{"formula": "initially clean InP(110) after adsorption of 10.9 Br atoms per nm²", "case": "reaction 1/2 Br2(g) → Br(surface), periodic surface cell, 1.47 nm² in area", "xc": "RPBE//r2SCAN+rVV10", "remark": "r2SCAN+rVV10 missed its lab check on metals; a rebuilt layer, which a real surface needn't reach", "mean energy change of the reaction on going from zero to this coverage [eV]": -0.99, "mean ΔE_rxn from 8.2 nm⁻² up to this coverage [eV]": -0.87}
{"formula": "AlTi2C", "sg": "P63/mmc, no. 194", "case": "vanadium diffusion via vacancies, from substitutional V on the Al sublattice plus an Al vacancy, the most stable pair having V on an Ti site", "xc": "optB86b-vdW on r2SCAN geometries", "remark": "the same calculation in r2SCAN missed its lab check; an upper bound; diffusion in real samples may be far faster", "Q with thermal equilibrium vacancies (relative to bulk Al) [eV]": 3.82}
{"formula": "amorphous InGaZnO4 with 6.9 OH/nm²", "case": "band of the scissor of SiH2 bonded to two O (one mode per cell) at the reacting site after the step O-H* + O-SiH2(NHtBu)* → (O)2SiH2* + tBuNH2 (earlier: SiH2(NHtBu)2 binds at O-H and loses NHtBu as tBuNH2), computational cell 1.2 nm² in area", "xc": "GGA-PBEsol", "remark": "such values missed their lab check in r2SCAN+rVV10; one small patch, and a learned potential made the glass; the product may have lower forms", "harmonic wavenumber [cm^-1]": 946}
{"formula": "NiI adspecies on the Al termination of Ni2Al3(10-11)", "xc": "rev-vdW-DF2", "shortest Ni-Al distance (adsorbate Ni, surface Al) [Å]": 2.36, "shortest I-Al distance (adsorbate I, surface Al) [Å]": 2.81, "Ni–I bond length in the adsorbate [Å]": 2.53}